r2SCAN+rVV10 gives polar o-phase (Pca21) ZrO2 containing uncompensated O vacancies at a site concentration of 3.12% ((111) thin film biaxially strained by -2%, Zr32O62 simulation cell, single-domain state, x_1 along the long axis, x_3 along P measured from fluorite) an e33^clamped-ion of 0.66 C m⁻², an ion-relaxation contribution to e33 of -3.36 C m⁻² and a clamped-ion elastic constant C33 of 419 GPa.
r2SCAN+rVV10 predicts that Ce-doped polar orthorhombic HfO2 (Pca2₁) with Ce on 12.5% of cation sites ((111) film, 0% biaxial strain, Hf28Ce4O64 SQS cell, single domain, axis 1 = long axis, axis 3 ∥ P (fluorite reference)) has an e33^clamped-ion of 0.62 C m⁻², an ion-relaxation contribution to e33 of -2.13 C m⁻² and a clamped-ion elastic constant C33 of 435 GPa.
r2SCAN+rVV10 predicts that wurtzite-type GaN with zinc substituted on 12.5% and zirconium on 12.5% of the cation sites (fully relaxed, single Ga36Zn6Zr6N48 SQS, single domain) has an e33^clamped-ion of -0.91 C m⁻², an ion-relaxation contribution to e33 of 2.59 C m⁻² and a clamped-ion elastic constant C33 of 408 GPa.
r2SCAN+rVV10 gives wurtzite AlN with Zn on 8.33% of the cation sites and Ti on 8.33% of the cation sites (stress-free, one quasi-random Al40Zn4Ti4N48 cell, single domain) an e33^clamped-ion of -0.56 C m⁻², an ion-relaxation contribution to e33 of 2.30 C m⁻² and a clamped-ion elastic constant C33 of 446 GPa.
r2SCAN+rVV10 predicts that wurtzite-type GaN with magnesium substituted on 25% and hafnium on 25% of the cation sites (fully relaxed, single Ga24Mg12Hf12N48 SQS, single domain) has an e33^clamped-ion of -0.69 C m⁻², an ion-relaxation contribution to e33 of 3.21 C m⁻² and a clamped-ion elastic constant C33 of 359 GPa.
r2SCAN+rVV10 gives polar orthorhombic (Pca21) ZrO2 with Mg on 3.12% of the cation sites and compensating vacancies on 1.56% of the O sites ((001) film at +1% biaxial strain, one quasi-random Zr31MgO63 cell, single domain, axis 1 the long one and 3 along the polarization as counted from fluorite) an e33^clamped-ion of 0.60 C m⁻², an ion-relaxation contribution to e33 of -2.39 C m⁻² and a clamped-ion elastic constant C33 of 409 GPa.
r2SCAN+rVV10 predicts that wurtzite-type AlN with La substituting 16.7% of the cations in c-axis-oriented columns (Al40La8N48 supercell, zero stress, monodomain) has an e33^clamped-ion of -0.58 C m⁻², an ion-relaxation contribution to e33 of 1.48 C m⁻² and a clamped-ion elastic constant C33 of 432 GPa.
r2SCAN+rVV10 predicts that wurtzite-type GaN with beryllium substituted on 25% and silicon on 25% of the cation sites (fully relaxed, single Ga24Be12Si12N48 SQS, single domain) has an e33^clamped-ion of -0.77 C m⁻², an ion-relaxation contribution to e33 of 1.31 C m⁻² and a clamped-ion elastic constant C33 of 536 GPa.
r2SCAN+rVV10 gives wurtzite-type Al0.75Sc0.25N with magnesium substituted on 4.17% and silicon on 4.17% of the cation sites (fully relaxed, single Al32Sc12Si2Mg2N48 SQS, single domain) an e33^clamped-ion of -0.49 C m⁻², an ion-relaxation contribution to e33 of 2.75 C m⁻² and a clamped-ion elastic constant C33 of 389 GPa.
r2SCAN+rVV10 predicts that vacancy-compensated Tb-doped Pca2₁ HfO2, Tb on 12.5% of cation sites and vacancies on 3.12% of O sites (fully relaxed (zero stress), one Hf28Tb4O62 SQS realization, single ferroelectric domain, Voigt axes 1 ∥ long lattice vector and 3 ∥ P counted from fluorite) has an e33^clamped-ion of 0.50 C m⁻², an ion-relaxation contribution to e33 of -1.28 C m⁻² and a clamped-ion elastic constant C33 of 431 GPa.
r2SCAN+rVV10 gives vacancy-compensated Mg-doped Pca2₁ HfO2, Mg on 3.12% of cation sites and vacancies on 1.56% of O sites ((001) film, -1% biaxial strain, Hf31MgO63 SQS cell, single domain, axis 1 = long axis, axis 3 ∥ P (fluorite reference)) an e33^clamped-ion of 0.60 C m⁻², an ion-relaxation contribution to e33 of -1.55 C m⁻² and a clamped-ion elastic constant C33 of 457 GPa.
r2SCAN+rVV10 gives wurtzite-structure ZnS with 16.7% of its cation sites occupied by Ca (fully relaxed, single Zn40Ca8S48 SQS, single domain) (remark: functionals disagree widely) an e33^clamped-ion of -0.61 C m⁻² and an ion-relaxation contribution to e33 of 1.46 C m⁻².
r2SCAN+rVV10 gives wurtzite ZnO with Be on 25% of the cation sites (stress-free, one quasi-random Zn36Be12O48 cell, single domain) (remark: functionals disagree widely) an e33^clamped-ion of -0.65 C m⁻² and an ion-relaxation contribution to e33 of 1.78 C m⁻².
r2SCAN+rVV10 predicts that vacancy-compensated Ba-doped Pca2₁ Hf0.5Zr0.5O2, Ba on 6.25% of cation sites and vacancies on 3.12% of O sites ((001) film, -2% biaxial strain, Hf15Zr15Ba2O62 SQS cell, single domain, axis 1 = long axis, axis 3 ∥ P (fluorite reference)) (remark: functionals disagree widely) has an e33^clamped-ion of 0.57 C m⁻² and an ion-relaxation contribution to e33 of -1.61 C m⁻².
r2SCAN+rVV10 predicts that polar orthorhombic (Pca21) ZrO2 with Ba on 6.25% of the cation sites and compensating vacancies on 3.12% of the O sites ((001) film at +2% biaxial strain, one quasi-random Zr30Ba2O62 cell, single domain, axis 1 the long one and 3 along the polarization as counted from fluorite) has an e33^clamped-ion of 0.53 C m⁻², an ion-relaxation contribution to e33 of -2.93 C m⁻² and a clamped-ion elastic constant C33 of 379 GPa.
r2SCAN+rVV10 predicts that Ti-doped polar orthorhombic HfO2 (Pca2₁) with Ti on 6.25% of cation sites ((001) film, -3% biaxial strain, Hf30Ti2O64 SQS cell, single domain, axis 1 = long axis, axis 3 ∥ P (fluorite reference)) has an e33^clamped-ion of 0.69 C m⁻², an ion-relaxation contribution to e33 of -1.07 C m⁻² and a clamped-ion elastic constant C33 of 476 GPa.